First-principles data

H loss from CH3NH* to give CH3N* and H* on Si-terminated C49-TiSi2(021) (a axis shortest, b axis longest)
functional: rev-vdW-DF2
TS N···H distance (bond cleavage): 1.39 Å
imaginary frequency of the transition state (magnitude, rigid slab): 1232 cm-1
net atomic Bader charges summed over the adsorbate in the transition state: -1.13 e
ZPE correction to E_a,fwd: -0.19 eV

CHNH* → HCN* + H* on Al/Ir-terminated IrAl(110)
functional: rev-vdW-DF2
TS N···H distance (bond cleavage): 1.38 Å
imaginary frequency of the transition state (magnitude, rigid slab): 1107 cm-1
net atomic Bader charges summed over the adsorbate in the transition state: -0.69 e
ZPE correction to E_a,fwd: -0.20 eV

NH3* → NH2* + H* on Rh(111) precovered with 6.0 N/nm², supercell area of 1.01 nm²
functional: rev-vdW-DF2
remark: the layer has a lower arrangement that the search missed
TS N···H distance (bond cleavage): 1.75 Å
imaginary frequency of the transition state (magnitude, rigid slab): 810 cm-1
net atomic Bader charges summed over the adsorbate in the transition state: -0.11 e
ZPE correction to E_a,fwd: -0.29 eV

*N2H4 + *O → *NH2NH + *OH on Ru(0001)
functional: rev-vdW-DF2
TS N···H distance (bond cleavage): 1.37 Å
forming H-O bond distance at the TS: 1.17 Å
imaginary frequency of the transition state (magnitude, rigid slab): 887 cm-1
net atomic Bader charges summed over the adsorbate in the transition state: -0.73 e
ZPE correction to E_a,fwd: -0.14 eV